Compound & Symmetry & Case & Functional & Remark & Result \\
\hline
Li₂MgCdBiSb & Pmm2 & +5.4% shear strain between [001] and [100] & AM05 & - & calculated minimum direct band gap 0.250 eV \\
NaLiTeO₄ & I-4 & +0.8% uniaxial strain along [110] & DFT-HSE06 & - & calculated minimum direct band gap 5.032 eV; strain energy 0.077 meV/atom; axial stress under uniaxial loading (tensile positive) 0.192 GPa \\
SrCoAl₆ & P4/mmm & - & DFT-PBEsol & - & calculated band-gap energy 0.00 eV \\
NbTiN2 & Pmc21 & - & SevenNet-0 (machine-learned potential) & - & B_0 319 GPa \\
Ba₂Lu₂O₅ & P4/mmm & - & MACE-MPA-0 (machine-learned potential) & - & E_f -3.26 eV/atom \\
Ca₂Pd₃As & R-3m & - & DFT-r2SCAN & - & ρ 6.994 g/cc; average distance from each atom to its closest neighbor 2.786 Å; unit-cell parameter a 5.556 Å; lattice constant c 12.64 Å; average Pd-site bond length (12 nearest neighbors) 2.947 Å \\
MgTl2SeSTe2 & P1 & - & r²SCAN+SOC & - & calculated minimum direct band gap 0.657 eV \\
Sc3AlN4 & Cmmm & - & mBJ & - & calculated band-gap energy 1.26 eV \\
Sc4N3 & I4/mmm & - & DFT-PBEsol & - & lowest zone-centre optic mode frequency (negative when imaginary) 247.3 cm^-1; basal-plane resistivity due to electron-phonon scattering at 300 K 23.14 micro-ohm cm; phonon resistivity ρ_ph parallel to c at T = 300 K 26.44 micro-ohm cm; e-ph coupling constant 0.241; electronic MFP λ_e (T = 300 K) 8.638 nm \\
Ca₂AgCd & Fm-3m & on the lattice of Ca2AgIn & rev-vdW-DF2 & - & calculated band-gap energy 0.00 eV \\
AuAgSn & F-43m & - & N12 & - & V/N 22.1 Å³/atom \\
Al₅N₂PAs₂ & R3m & at 4 GPa & DFT-PBEsol & - & lowest zone-centre optic mode frequency (negative when imaginary) 45.65 cm^-1 \\
Ag₂ZnSe₄ & I4₁/a & - & HSE12 & - & calculated band-gap energy 0.00 eV \\
Cd₃Hg₃Se₅Te & P3m1 & -0.5% biaxial strain in the (10-10) plane & PET-OMat-S (machine-learned potential) & - & lowest zone-centre optic mode frequency (negative when imaginary) 15.26 cm^-1 \\
YRh₂PtB & P4/mmm & - & DFT-r2SCAN & - & V/N 14.9 Å³/atom \\
Eu₂HfZrP₄ & P2/m & - & MACE-MPA-0 (machine-learned potential) & not the ground state & G_H 65.25 GPa; VRH Young's modulus 156.5 GPa; Poisson's ratio from the Hill-averaged bulk and shear moduli 0.199; speed of sound (longitudinal, polycrystalline) 5.101 km s⁻¹; polycrystalline shear wave velocity 3.126 km s⁻¹; elastic-constant Debye temperature T_D 368.4 K \\
Tl2BaSn2Te4 & C2/m & - & MACE-MPA-0 (machine-learned potential) & - & E_f -0.61 eV/atom \\
In₄BAs₂PSb₂ & Cm & - & DFT-HSE06 & - & E_f -0.11 eV/atom \\
tantalum disilicide & Cmcm & on the lattice of HfSi2 & DFT-r2SCAN & - & DOS within ~0.2 eV of E_F 0.398 states/eV per atom \\
PdCu₄Sn & F-43m & - & DFT-PBEsol & - & ρ 9.867 g/cc; average distance from each atom to its closest neighbor 2.559 Å; unit-cell parameter a 6.859 Å; average Pd-site bond length (16 nearest neighbors) 2.874 Å \\
Ba2AgP & R-3m & - & PET-OMAD-S (machine-learned potential) & without LO-TO splitting & maximum zone-center phonon frequency (no LO-TO splitting) 197 cm^-1 \\
SnPb₃C₂Ge₂ & Pmm2 & -0.8% biaxial strain in the (001) plane & DFT-r2SCAN & - & V/N 24.0 Å³/atom \\
Al6SbAs5 & Cm & - & r²SCAN0 & - & V/N 24.4 Å³/atom \\
GeNH₆F & R3m & - & HSE06+D3 & - & calculated minimum direct band gap 6.484 eV \\